P2O5 (space group P63/mmc) by TPSS -> calculated smallest direct gap 1.895 eV
MgIn2Se4 (space group R-3m) by mBEEF -> calculated smallest direct gap 1.106 eV
MgZnNa₄Si₂Se₈ (space group No. 38), under 2 GPa pressure by HSE12s -> calculated smallest direct gap 2.377 eV
Ga₂In₄AsSb₅ (space group No. 25) by B3PW91 (remark: doubtful) -> calculated smallest direct gap 0.489 eV
HfZrPtS6 (space group P3m1) by HSEsol -> calculated smallest direct gap 1.971 eV
Cd₆Zn₂Se₅Te₃ (space group No. 156), +0.75% [0001]/[1-100] shear strain by r2SCAN -> calculated smallest direct gap 0.483 eV
HgMg₂S₂Se (space group No. 160) by HSE06 -> calculated smallest direct gap 1.616 eV
cesium lithium indium chloride (Cs₂LiInCl₆) (space group No. 225) by GW (G0W0@r²SCAN) -> calculated smallest direct gap 5.631 eV
Sr₃In₂O₅Se (space group No. 123) by EV93 -> calculated smallest direct gap 1.431 eV
CsHI₂ (space group No. 140), uniaxial strain ε = -1.5% along [100] by r²SCAN+SOC -> calculated smallest direct gap 3.981 eV
Li₃MoO₃F₃ (space group No. 146) by HSE06 -> calculated smallest direct gap 5.886 eV
Sn3Sc6Te11Se (space group Cm) by HSEsol -> calculated smallest direct gap 1.116 eV